DFT results

PBEsol on HSE06 geometries run on α-Al2O3 (R-3c), Mg on Al's site next to Zn on Al's site, charge 0, spin 1, about C1 symmetry, nucleus: O with 3 Al at 1.86 to 1.95 Å and 1 Zn at 2.07 Å, 2.55 Å from the atom with the most spin (remark: the sign means little, as η is near 1) finished: e²qQ/h for ¹⁷O = -2.55 MHz
DD-PBE0 on HSE06 geometries run on ZnO, Ir incorporated on the Zn sublattice, charge +2, spin 1/2, about Cs symmetry, nucleus: O with 3 Zn at 2.01 to 2.03 Å and 1 Ir at 2.07 Å, 2.07 Å from the atom with the most spin (remark: sensitive to the k-mesh) finished: e²qQ/h for ¹⁷O = -4.47 MHz, Voronoi atomic spin population ρ = 0.011 electrons
PBEsol on HSE06 geometries run on β-Ga2O3, Ge incorporated on the Ga sublattice adjacent to C incorporated on the O sublattice, charge 0, spin 1/2, on the Ga site with 4 O at a mean 1.84 Å and the O site with 3 Ga at a mean 1.87 Å, about C1 symmetry, nucleus: O with 1 Ge at 1.79 Å and 2 Ga at 1.98 to 2.03 Å, 2.97 Å from the atom with the most spin (remark: the sign means little, as η is near 1) finished: e²qQ/h for ¹⁷O = 5.41 MHz
r2SCAN on HSE06 geometries run on rutile (TiO2), Mn incorporated on the Ti sublattice, charge -2, spin 5/2, about D2h symmetry, nucleus: O with 2 Ti at 1.86 to 1.87 Å and 1 Mn at 2.07 Å, 2.07 Å from the atom with the most spin, mean of 2 alike finished: e²qQ/h for ¹⁷O = -1.66 MHz, Voronoi atomic spin population ρ = 0.022 electrons
HSE06 run on ordered Hf0.5Zr0.5O2 (Pc, monoclinic), F incorporated on the O sublattice adjacent to Al incorporated on the Hf sublattice, polar orthorhombic phase, Hf and Zr in alternate (001) planes, charge +1, spin 1/2, on the O site with 2 Hf and 1 Zr at a mean 2.11 Å, about C1 symmetry, nucleus: O with 1 Al at 1.88 Å and 2 Zr at 2.05 to 2.22 Å, 2.65 Å from the atom with the most spin (remark: a lower, rearranged state exists; the sign means little, as η is near 1) finished: e²qQ/h for ¹⁷O = 2.07 MHz, quadrupolar asymmetry parameter ηQ = 0.94
DD-PBE0 on HSE06 geometries run on zircon (ZrSiO4), oxygen divacancy, charge -1, spin 1/2, about C2 symmetry, nucleus: O with 1 Si at 1.62 Å and 2 Zr at 2.13 to 2.26 Å, 3.96 Å from the atom with the most spin, mean of 2 alike (remark: this charge is never the stable one; the sign means little, as η is near 1) finished: e²qQ/h for ¹⁷O = -2.73 MHz
r2SCAN on HSE06 geometries run on A-La2O3, Ge incorporated on the La sublattice adjacent to Al incorporated on the La sublattice, charge 0, spin 1/2, about C1 symmetry, nucleus: O with 5 La at 2.43 to 2.80 Å, 3.11 Å from the atom with the most spin, mean of 2 alike (remark: this charge is never the stable one) finished: e²qQ/h for ¹⁷O = 0.97 MHz, Voronoi atomic spin population ρ = 0.038 electrons
r2SCAN on HSE06 geometries run on monoclinic HfO2 (P21/c), Ta on Hf's site next to Y on Hf's site, charge +1, spin 1/2, about C1 symmetry, nucleus: O with 2 Hf at 2.14 to 2.15 Å and 1 Y at 2.37 Å, with the most spin finished: e²qQ/h for ¹⁷O = -11.4 MHz, Voronoi atomic spin population ρ = 0.648 electrons
PBEsol on HSE06 geometries run on InGaZnO4 (P2/m, monoclinic), W incorporated on the In sublattice adjacent to N incorporated on the O sublattice, Ga and Zn ordered in rows, charge +1, spin 1/2, on the In site with 6 O at a mean 2.19 Å and the O site with 1 Ga and 3 In at a mean 2.15 Å, about Cs symmetry, nucleus: O with 1 W at 2.02 Å, 1 Zn at 2.04 Å and 2 In at 2.22 to 2.23 Å, 2.02 Å from the atom with the most spin, mean of 2 alike (remark: sensitive to the k-mesh; the sign means little, as η is near 1) finished: e²qQ/h for ¹⁷O = -0.88 MHz
r2SCAN on HSE06 geometries run on monoclinic ZrO2 (P21/c, monoclinic), Hf incorporated on the Zr sublattice adjacent to Ga incorporated on the Zr sublattice, charge 0, spin 1/2, about C1 symmetry, nucleus: O with 3 Zr at 2.05 to 2.21 Å, 2.72 Å from the atom with the most spin (remark: a lower, rearranged state exists; the sign means little, as η is near 1) finished: e²qQ/h for ¹⁷O = -1.38 MHz
r2SCAN on HSE06 geometries run on α-quartz SiO2, S incorporated on the O sublattice adjacent to C incorporated on the Si sublattice, charge +1, spin 1/2, about C1 symmetry, nucleus: O with 2 Si at 1.61 Å, 3.17 Å from the atom with the most spin finished: e²qQ/h for ¹⁷O = -5.08 MHz, Voronoi atomic spin population ρ = 0.021 electrons
r2SCAN on HSE06 geometries run on rutile GeO2 (P42/mnm, tetragonal), Sc incorporated on the Ge sublattice, charge 0, spin 1/2, about Cs symmetry, nucleus: O with 3 Ge at 1.87 to 1.92 Å, 2.55 Å from the atom with the most spin, mean of 2 alike finished: e²qQ/h for ¹⁷O = 7.11 MHz, Voronoi atomic spin population ρ = 0.040 electrons
r2SCAN on HSE06 geometries run on MgO (Fm-3m), Pd on Mg's site, charge 0, spin 1, about Oh symmetry, nucleus: O with 5 Mg at 2.04 to 2.11 Å and 1 Pd at 2.20 Å, 2.2 Å from the atom with the most spin, mean of 6 alike finished: e²qQ/h for ¹⁷O = -2.32 MHz, Voronoi atomic spin population ρ = 0.106 electrons
r2SCAN on HSE06 geometries run on cubic Y2O3 (Ia-3), F on O's site next to interstitial H, charge -1, spin 1/2, about C1 symmetry, nucleus: O with 4 Y at 2.22 to 2.28 Å, 4.02 Å from the atom with the most spin finished: e²qQ/h for ¹⁷O = -0.88 MHz, Voronoi atomic spin population ρ = 0.064 electrons
r2SCAN on HSE06 geometries run on rutile SnO2 (P42/mnm, tetragonal), Hg incorporated on the Sn sublattice, charge +1, spin 1/2, about C2h symmetry, nucleus: O with 1 Hg at 2.05 Å and 2 Sn at 2.09 to 2.13 Å, 2.65 Å from the atom with the most spin, mean of 2 alike (remark: the sign means little, as η is near 1) finished: e²qQ/h for ¹⁷O = -10.3 MHz
r2SCAN on HSE06 geometries run on antiferrodistortive SrTiO3, Tc incorporated on the Ti sublattice, charge +1, spin 1, about C1 symmetry, nucleus: O with 1 Tc at 1.94 Å, 1 Ti at 2.02 Å and 2 Sr at 2.69 to 2.74 Å, 1.94 Å from the atom with the most spin (remark: some of the distortion may be the host's own) finished: e²qQ/h for ¹⁷O = -2.11 MHz, Voronoi atomic spin population ρ = 0.055 electrons
r2SCAN on HSE06 geometries run on cubic In2O3, Zn incorporated on the In sublattice adjacent to N incorporated on the O sublattice, charge +2, spin 1, on the In site with 6 O at a mean 2.19 Å, about C1 symmetry, nucleus: O with 1 N at 1.26 Å, 1.26 Å from the atom with the most spin finished: e²qQ/h for ¹⁷O = -7.48 MHz, Voronoi atomic spin population ρ = 0.567 electrons
r2SCAN on HSE06 geometries run on HfSiO4 (I41/amd, tetragonal), Ni incorporated on the Hf sublattice, charge -1, spin 3/2, about Cs symmetry, nucleus: O with 1 Si at 1.62 Å, 1 Hf at 2.10 Å and 1 Ni at 2.13 Å, 2.13 Å from the atom with the most spin, mean of 2 alike finished: e²qQ/h for ¹⁷O = 4.01 MHz, Voronoi atomic spin population ρ = 0.169 electrons
r2SCAN on HSE06 geometries run on wurtzite AlN (P63mc), O on N's site next to Zr on Al's site, charge +1, spin 1/2, about Cs symmetry, nucleus: O with 3 Al at 1.88 to 1.92 Å and 1 Zr at 2.20 Å, part of the defect, 2.2 Å from the atom with the most spin finished: e²qQ/h for ¹⁷O = 1.64 MHz, Voronoi atomic spin population ρ = 0.066 electrons